Within r²SCAN molecular dynamics, the recoil ejection of Si(CH3)3 from the surface of α-cristobalite SiO2(101) with 2.4 OSiMe3 and 2.4 OH per nm² (kick along the outward normal to the group Si(CH3)3 as a whole, which has 1 Si-O bond to the surface and whose Si lies 2.25 Å below the highest atom, 1.63 nm² cell at 0 K, one trajectory after a recoil of 9.128 eV) is found to have a Si(CH3)3 displacement along the outward normal at t = 122.8 fs of 3.5 Å and a Si(CH3)3 displacement along the outward normal at t = 148.3 fs of 4 Å.